Nb4AlC3 (P63/mmc); r²SCAN+D3; enthalpy of formation: -0.66 eV/atom